Q: What does PBE0-D3(BJ)//ωB97X-D3(BJ) give for the gas-phase dissociative electron attachment e⁻ + Ru(iPrCp)2 → Ru(iPrCp)⁻ + iPrCp (remark: not checked against measurements; a ground state's spin is unsure)?
A: The thermodynamic threshold energy at 0 K is 5.37 eV.

Q: What does PBE0-D3(BJ)//ωB97X-D3(BJ) give for the gas-phase dissociative electron attachment e⁻ + BCl(NEtMe) → B(NEtMe) + Cl⁻ (remark: not checked against measurements)?
A: The thermodynamic threshold energy at 0 K is 0.51 eV.